formula; system; theory; remark; NQCC C_Q for ¹⁷O [MHz]; asymmetry parameter η of the electric field gradient tensor
a-InGaZnO₄ model prepared by cooling at 3 K/ps; "O atom (bonded to 1 In, 1 Ga and 1 Zn; to 2 In, 1 Ga and 1 Zn without the defect; 2.92 Å from the defect) at an O vacancy (charge +2; the missing O was bonded to 1 In, 1 Ga and 1 Zn; nearest metals Zn at 2.3 Å, Zn at 2.8 Å, Ga at 3.0 Å, Ga at 3.0 Å and In at 3.2 Å)"; r2SCAN; "such values missed their lab check; a learned potential made the glass"; 5.60; 0.36